Computed values

Y2CoC in Immm, (001) surface, ending in Y over CoC; r2SCAN+rVV10; specific surface energy 0.97 J m⁻²
V2O5 in C2/m, (001) surface, ending in O over V, from the bulk band edges; r2SCAN+rVV10; valence band maximum below the vacuum level 8.75 eV
c-boron nitride, Be–Be defect pair (Be_B–Be_B); PBE0; double acceptor level (1−/2−) above Ev 1.71 eV
CaCdSn2Se4 in P2/m, Sn on the Cd site, in the growth environment that most promotes this defect; r2SCAN+rVV10 with HSE06 band edges (remark: further charges may be stable); defect formation energy with EF halfway between the VBM and CBM 0.23 eV